Calculated properties

Ni3Ag2CuO6 (C2/m) by DFT (r2SCAN) (remark: doubtful: the cell and its end members may not have kept one structure) → mixing energy relative to CuNiO2 and AgNiO2 in the C2/m structure 3.088 meV/atom
Ni3AgCu2O6 (C2/m) by DFT (PBEsol) (remark: doubtful: the cell and its end members may not have kept one structure) → mixing energy relative to CuNiO2 and AgNiO2 in the C2/m structure 46.23 meV/atom